Calculated properties

When the reaction Si-C + CH3OH → Si-OCH3 + H-C of one molecule with one Si-C bond in organosilicate glass (SiCOH) with 25% of the bridging O atoms replaced by CH$_{2}$ (Si$_{32}$C$_{16}$O$_{48}$H$_{32}$ supercell) (at one 1.86 Å bond picked for a low transition state, with the attacked Si bonded to 3 O and 1 C, and the leaving C to 2 H and 2 Si at angles of 108°, 111° and 114° to the bond) is calculated with r2SCAN+rVV10 (remark: the glass is a bond-switching model), the zero-point correction to the energy of the molecule beside the bond before it reacts (relative to the free gas and the empty glass) is 0.07 eV, the zero-point correction to the transition-state energy (relative to the free gas and the empty glass) is -0.08 eV and the zero-point correction to the reaction energy (from the free gas and the empty glass) is 0.07 eV. When the reaction Si-H + HBr → Si-Br + H2 of one molecule with one Si-H bond in hydrogenated amorphous silicon-carbon alloy (a-SiC:H) with 42 at.% H (model composition Si$_{40}$C$_{44}$H$_{60}$) (at one 1.49 Å bond picked as typical, with the attacked Si bonded to 2 H and 2 C, and the leaving H to 1 Si) is calculated with r2SCAN+rVV10 (remark: the glass is a bond-switching model), the zero-point correction to the energy of the molecule beside the bond before it reacts (relative to the free gas and the empty glass) is 0.04 eV, the zero-point correction to the transition-state energy (relative to the free gas and the empty glass) is 0.01 eV and the zero-point correction to the reaction energy (from the free gas and the empty glass, with the by-product removed to the gas) is -0.09 eV. We ran r2SCAN+rVV10 on the reaction La-O + NH3 → La-NH2 + H-O of one molecule with one La-O bond in non-crystalline La$_{2}$Si$_{2}$O$_{7}$ (at one 2.43 Å bond picked as typical, with the attacked La bonded to 8 O, and the leaving O to 1 Si and 2 La at angles of 108° and 157° to the bond) (remark: a learned potential made the glass; other bonds change too; includes a lasting rearrangement of the glass) and found that its zero-point correction to the energy of the molecule beside the bond before it reacts (relative to the free gas and the empty glass) is 0.14 eV and its zero-point correction to the reaction energy (from the free gas and the empty glass) is 0.10 eV. When the reaction Si-Si + HCl → Si-Cl + H-Si of one molecule with one Si-Si bond in amorphous SiO_x (x = 1.75) in a supercell of composition Si$_{40}$O$_{70}$ (at one 2.34 Å bond picked as typical, with the attacked Si bonded to 3 O and 1 Si, and the leaving Si to 3 O and 1 Si at angles of 102°, 115° and 120° to the bond) is calculated with r2SCAN+rVV10 (remark: the glass is a bond-switching model), the zero-point correction to the energy of the molecule beside the bond before it reacts (relative to the free gas and the empty glass) is 0.05 eV and the zero-point correction to the reaction energy (from the free gas and the empty glass) is 0.12 eV. We ran r2SCAN+rVV10 on the reaction Ti-O + NH3 → Ti-NH2 + H-O of one molecule with one Ti-O bond in non-crystalline TiSi$_{2}$O$_{6}$ (at one 1.82 Å bond picked for a low transition state, with the attacked Ti bonded to 6 O, and the leaving O to 1 Si and 1 Ti at an angle of 140° to the bond) (remark: a learned potential made the glass; other bonds change too) and found that its zero-point correction to the energy of the molecule beside the bond before it reacts (relative to the free gas and the empty glass) is 0.15 eV. We ran r2SCAN+rVV10 on the reaction As-As + HF → As-F + H-As of one molecule with one As-As bond in non-crystalline As$_{2}$Se$_{3}$ (at one 2.55 Å bond picked for a low transition state, with the attacked As bonded to 2 Se and 1 As, and the leaving As to 2 Se and 1 As at angles of 101° and 103° to the bond) (remark: a learned potential made the glass) and found that its zero-point correction to the energy of the molecule beside the bond before it reacts (relative to the free gas and the empty glass) is 0.04 eV and its zero-point correction to the reaction energy (from the free gas and the empty glass) is 0.01 eV. We ran r2SCAN+rVV10 on the reaction Si-H + HCl → Si-Cl + H2 of one molecule with one Si-H bond in Si$_{46}$N$_{32}$C$_{26}$H$_{28}$ model of a-SiCN:H at 21 at% H (at one 1.49 Å bond picked for a low transition state and for a low product, with the attacked Si bonded to 1 H, 2 N and 1 C, and the leaving H to 1 Si) (remark: the glass is a bond-switching model; this glass's gap and easiest reactions may be those of defects) and found that its zero-point correction to the energy of the molecule beside the bond before it reacts (relative to the free gas and the empty glass) is 0.04 eV, its zero-point correction to the transition-state energy (relative to the free gas and the empty glass) is 0.01 eV and its zero-point correction to the reaction energy (from the free gas and the empty glass, with the by-product removed to the gas) is -0.09 eV. When the reaction Si-C + HBr → Si-Br + H-C of one molecule with one Si-C bond in amorphous SiOCN with 11% H (modelled as Si40O40N18C10H14) (at one 1.88 Å bond picked as typical, with the attacked Si bonded to 2 O, 1 N and 1 C, and the leaving C to 2 H and 2 Si at angles of 106°, 106° and 129° to the bond) is calculated with r2SCAN+rVV10 (remark: the glass is a bond-switching model), the zero-point correction to the energy of the molecule beside the bond before it reacts (relative to the free gas and the empty glass) is 0.04 eV and the zero-point correction to the reaction energy (from the free gas and the empty glass) is 0.19 eV.